Simulation summary

Calculations on Mg4SSe3 (Pmm2) with r²SCAN yield a compression modulus of 52 GPa. With EAM (force field), we obtain for Ag9Cu (C2/m) (at 16 GPa) an atomic volume of 14.9 Å³ per atom. With LDA, we obtain for CuCd2GaS4 (Pmn21) (remark: doubtful: it includes the strain energy of another functional's geometry) an E_f of -0.65 eV per atom. With GGA-PBEsol, we obtain for Ti2Nb3CrN6 (P3m1) an E_f of -1.31 eV per atom. With MACE-MPA-0 (machine-learned potential), we obtain for Ca3TeO6 (R-3) an E_f of -2.54 eV per atom. Calculations on Hf8W (I4/mmm) with AM05 (remark: doubtful: it includes the strain energy of another functional's geometry) yield an E_f of 0.14 eV per atom. Calculations on Co3Ni3Cu (Cm) with HISS yield a magnetization M of 1.16 μB per atom. Calculations on Ca2LaTaO6 (R-3) with r²SCAN yield an E_f of -3.40 eV per atom. Calculations on NbAuMg (P63/mmc) with GGA-PBEsol yield an atomic volume of 17.2 Å³ per atom. With r2SCAN+D3(BJ), we obtain for LiBi4Nb3O14 (C2/c) an E_f of -2.22 eV per atom. With HSE, we obtain for MnPd3Ni12 (P4/mmm) a density of states within about 0.4 eV of the Fermi energy of 0.351 states/eV per atom, a spin polarisation of the electronic states near the Fermi level of -38.48 % and a maximum local spin moment of 4.070 μ_B. Calculations on Co3CuNi4 (P4/mmm) with OFR2 yield a density of states within about 0.2 eV of the Fermi energy of 0.828 states/eV per atom, a spin polarisation of the electronic states near the Fermi level of -61.75 % and a maximum local spin moment of 1.782 μ_B. With LC-ωPBE, we obtain for HgPb2SnS4 (C2/m) (remark: doubtful: the step to a band edge, which was taken from another method's bands, may not hold here) a theoretical Eg of 4.25 eV. With r2SCAN0, we obtain for Sr2CaBr6 (C2/m) (+1.5% uniaxial strain along [001], other dimensions held) a theoretical minimum direct energy gap of 6.497 eV. Calculations on BaTi4O9 (Pmmn) with GGA-PBEsol yield an E_f of -3.20 eV per atom. With GGA-PBEsol, we obtain for In2VF6 (C2/m) (spins ferromagnetic) a maximum local spin moment of 1.037 μ_B.